Computed values

Crystal, Space group, System, Functional, Remark, Surface energy per unit area [J/m^2]
(11-20)-oriented CrNbC2 surface, "P-6m2, #187", 4.4 Å thick layer, GGA-PBE, doubtful, 2.67